First-principles data

Crystal & Space group & Method & Field gradient Vzz (Ca) [×10²¹ V/m²] & Field gradient's asymmetry (Ca) & Quadrupole coupling size (Ca) [MHz] & Highest NQR line (Ca) [MHz] \\
\hline
CaZn3O4 & Cm, no. 8 & DFT-r2SCAN & -2.07 & 0.27 & 2.04 & 0.434 \\